According to r²SCAN, orthorhombic Ni2SnGe (space group Pbcm, No. 57) has a nearest-neighbour Ni–Ge distance of 2.39 angstrom and a nearest-neighbour Ni–Sn distance of 2.61 angstrom.
According to r²SCAN, tetragonal Zr5Si4 (space group P41212, No. 92) has a stiffness coefficient c11 of 267 GPa, a stiffness coefficient c12 of 81.5 GPa, a stiffness coefficient c13 of 80.4 GPa, a stiffness coefficient c33 of 243 GPa, a stiffness coefficient c44 of 83.3 GPa and a stiffness coefficient c66 of 100 GPa.
At the r2SCAN+U+rVV10 level, tetragonal Tl2VCl4 (space group I4/mmm, No. 139) shows a hole effective mass in the ab plane of 5.4 m₀ and an effective hole mass along the crystallographic c axis of 45 m₀.
At the r²SCAN level, CsScH2As2O8 (space group P21/c) shows an EFG tensor eigenvalue V_zz for Cs of 6.20 ×10²¹ V/m², an electric field gradient asymmetry η at the cesium nucleus of 0.63, an absolute value of eQV_zz/h at the cesium nucleus of 0.514 MHz, a max. NQR freq. (Cs) of 0.105 MHz, an EFG tensor eigenvalue V_zz for Sc of 1.32 ×10²¹ V/m² and an electric field gradient asymmetry η at the scandium nucleus of 0.96.